First-principles data

| crystal | symmetry | case | functional | ionization potential (IP) [eV] | measured |
|---|---|---|---|---|---|
| trigonal BaBePH | P3m1 | (11$\bar{2}$0) face, slab thickness = 17.9 Å | DFT-PBEsol | 3.81 | - |
| pyrite-type GeN$_{2}$ | - | (001) face, slab thickness = 9.4 Å | HISS | 5.86 | - |
| rocksalt silver chloride | Fm$\bar{3}$m | (001) face, slab thickness = 13.6 Å | DFT-PBEsol | 5.30 | AgCl (Fm-3m): ionisation energy = 7.55 eV (UPS) |
| tetragonal BPSe$_{4}$ | I$\bar{4}$ | (100) face, slab thickness = 5.6 Å | DFT-PBEsol | 5.61 | - |